CaMgTl (P-62m) by r2SCAN meta-GGA → volume 27 Å³/atom
tetragonal BiNbO4 (I41/a) by HSE06 hybrid DFT → calculated band gap 4.0 eV; vs expt.: BiNbO4 (phase not stated): band gap = 3.5 eV
NaBO2 (R-3c) by r2SCAN meta-GGA → energy of formation -2.4 eV/atom; vs expt.: formation enthalpy = -975.7 kJ/mol, or -2.528 eV/atom (298 K)
Cs2NaGaP2 (Ibam) by r2SCAN, of the electrons alone, at long wavelengths → birefringence 0.379